Calculated properties

r2SCAN+rVV10 predicts that an F atom (bonded to C of the surface) of reacted ClF3 (split into ClF (with no bond to the surface), CH3F (with CH3 from the slab, with no bond to the surface) and F (on Si)) on amorphous SiO2 with 4.1 Si-CH3 per nm² (coverage 0.69 per nm²) (remark: one small patch, and a learned potential made the glass; other products may be lower) has a F–C bond length to the surface of 1.39 Å and a height along the surface normal, measured from the adsorbate-free slab's topmost heavy atom of -1.5 Å.
r²SCAN predicts that HfO2 with the monoclinic P21/c structure, Ba acceptors on 6.25% of the cation sublattice, O-site vacancies (3.12%) providing charge compensation (coherent with the (001) plane of the polar phase at 0% biaxial strain, in its own most stable orientation, one SQS supercell (Hf30Ba2O62)) (remark: not checked against measurements) has a short lattice constant of the pseudocubic cell of 5.030 Å, a pseudocubic lattice parameter bpc, with apc ≤ bpc ≤ cpc of 5.295 Å and a long-axis lattice parameter of the pseudocubic cell of 5.360 Å.
r2SCAN+rVV10//rev-vdW-DF2 predicts that splitting of chemisorbed Hf(NH3) into a hafnium adatom and adsorbed NH3 on HfN(100) with a mixed hafnium/nitrogen termination (remark: the same calculation in rev-vdW-DF2 missed its lab check; the program warned about an electronic state) has an activation energy (Ea) relative to the adsorbed reactant state of 0.65 eV.
r²SCAN predicts that Ir in Fm-3m, no. 225 (under equibiaxial tensile strain in the (100) plane, relaxed along the normal) has a lowest Christoffel eigenvalue ρv² over all propagation directions (6% biaxial strain) of 106.8 GPa.
r2SCAN-D4//ωB97X-D3(BJ) predicts that the gas-phase ion-pair formation e⁻ + SiEt4 → SiEt3⁺ + C2H5⁻ + e⁻ (remark: not checked against measurements) has a 0 K thermochemical threshold energy of 9.91 eV.
PBE0-D3(BJ) predicts that the gas-phase reaction Ga(NEt2)3 + NH3 → Ga(NH2)(NEt2)2 + HNEt2 (remark: not checked against measurements; the saddle lies below the separated products; the reactants first form a complex; the barrier from the reactants' complex may be much higher) has a ΔH‡ (298 K), one step, relative to separated reactants of -15.2 kJ/mol and an activation entropy at 298 K and 1 bar for a single step, relative to separated reactants of -171 J/(mol K).
transition-state theory on optB88-vdW//r2SCAN+rVV10 predicts that the reaction [CH2O]* + HfI4 → I* + [CH2O]HfI3* at a full inhibitor layer of trimethoxy(propyl)silane (bound by Si(nPr)(OMe)3 → SiC5H13O2* + CH2O* + ½ H2; 2.0 per nm²) on bare W(110) surface (lateral cell area 1.48 nm², under 10 Pa of gas) (remark: not checked against measurements; from a constrained structure, not a true saddle; the product can fall back, so it assumes a further step that takes 1 s; the true top may be higher; with estimated vibrations) has a log10 of the site-normalised net rate (s⁻¹) at 150 °C, parallel reactions not considered of -2.2, a log10 of the site-normalised net rate (s⁻¹) at 250 °C, parallel reactions not considered of -2.4 and a log10 of the site-normalised net rate (s⁻¹) at 350 °C, parallel reactions not considered of -3.8.
RPBE//rev-vdW-DF2 gives CO2 on O-precovered Ru(10-15) (8.9 O/nm²) (periodic surface cell of 1.35 square nanometres) (remark: the same calculation in rev-vdW-DF2 missed its lab check on clean surfaces; the search may have missed a lower arrangement of the layer; it binds differently on the clean surface) a ΔΔE_ads vs. clean surface (positive = weaker binding) of 0.36 eV.
r²SCAN gives NbPt3 in P21/m (r2SCAN structure, axes a < b < c) a ρλ (constant λ, from direction-averaged σ) of 24.0 ×10⁻¹⁶ Ω m².
harmonic transition-state theory on optB88-vdW//rev-vdW-DF2 gives CH3CN* dissociation to CH2CN* + H* at the (0001) surface of cobalt (remark: the same calculation in rev-vdW-DF2 missed its lab check on barriers) a log10(kf/s⁻¹) at 200 °C of 4.1, a log10(kf/s⁻¹) at 300 °C of 5.6, a log10(kf/s⁻¹) at 400 °C of 6.7, a log10 of the backward rate constant in site⁻¹ s⁻¹ at 300 °C and unit coverages of 8.3 and a base-10 logarithm of the reactive sticking coefficient at 300 °C of 0.0.
transition-state theory on rev-vdW-DF2//r2SCAN+rVV10 gives the reaction PH3(g) + H* → PH2* + H2(g) (exchange with a surface group; the two bonds swap partners) at a surface Si atom on H-covered Si(001)-2×1, strained by −3.0% in its plane (2.22 nm² cell) (remark: not checked against measurements) a log10 of the gas-surface reaction rate in s⁻¹ per free site at a reactant gas pressure of 1 Torr and 400 °C of -11.0, a log10 of the gas-surface reaction rate in s⁻¹ per free site at a reactant gas pressure of 1 Torr and 600 °C of -7.8, a log10 of the gas-surface reaction rate in s⁻¹ per free site at a reactant gas pressure of 1 Torr and 800 °C of -5.7 and a log10 of the gas-surface reaction rate in s⁻¹ per free site at a reactant gas pressure of 1 Torr and 1000 °C of -4.2.
scalar-relativistic r2SCAN gives a pair of neutral B and Al atoms in vacuum (lowest state identified, spin-unrestricted SCF) a N↑ − N↓ at 0.07 Å separation of 0.00, a N↑ − N↓ at 0.1 Å separation of 0.00, a N↑ − N↓ at 0.125 Å separation of 0.00, a N↑ − N↓ at 0.15 Å separation of 0.00, a N↑ − N↓ at 0.2 Å separation of 0.00 and a N↑ − N↓ at 0.25 Å separation of 2.